Simulation summary

At the RPBE level, Mo diffusion along the coincidence interface of Ir(111) with Ti-terminated TiN(111) (matched at 16:13 surface cells, rotated by 13.9°, TiN strained by 0.8% and 0.8%) (remark: the same calculation in r2SCAN missed its lab check; an idealized interface; metastable, as the host can rebuild around the defect) shows a ΔE_seg (reference: most stable solute site in bulk Ir, negative = segregation favored) of 0.19 eV.
According to DFT-PBEsol, F in fcc Ir (at the Σ5 (001) twist GB) (number of solute atoms per unit GB area = 1.35 nm⁻²) (remark: the same calculation in r2SCAN missed its lab check) has a most negative segregation energy among the sites, from the most stable site in bulk Ir (negative = attractive) of -1.52 eV.